DFT results

[DFT (PBEsol)] SnCrTe3, sheet, on the lattice of GeCrTe3: average nearest-neighbor distance = 2.724 Å, thickness between the outermost atoms = 3.541 Å, mean Sn-site bond distance (CN = 4) = 2.764 Å
[DFT-LDA] WNb3Si4 [Pm]: calculated energy gap = 0.00 eV